Calculated properties

Q: What does r2SCAN give for InAl3As4 (Amm2, #38) (remark: doubtful)?
A: The electron effective mass is 0.31 m_e.

Task: estimate the PBE result for chalcopyrite MgGeAs2.
Answer: electron effective mass 0.05 m_e

Q: What does AM05 give for HfSnGeSiO8 (P2, #3) (superlattice period 2 + 2)?
A: The electron effective mass is 0.38 m_e.

Q: What does PBEsol give for BaSrHfZrO6 (F-43m, #216) (superlattice period 1 + 1)?
A: The electron effective mass is 0.47 m_e.

Task: estimate the PBE+D3(BJ) result for Ge2N2O (Cmc21).
Answer: electron effective mass 0.33 m_e

Task: estimate the PBE result for BaSrO4 (Pmmn, #59) (superlattice period 2 + 2).
Answer: electron effective mass 0.61 m_e

Q: What does PBE give for Hf2SiGeO8 (Cmmm, #65) (superlattice period 2 + 2)?
A: The electron effective mass is 0.41 m_e.

Q: What does GFN1-xTB (tight binding) give for W2SSe3 (P3m1, #156)?
A: The electron effective mass is 0.61 m_e.

Q: What does PBE+D3 give for Ga2AsP (P-4m2)?
A: The electron effective mass is 0.06 m_e.

Q: What does PW91 give for LiBiO3 (R-3c)?
A: The electron effective mass is 0.54 m_e.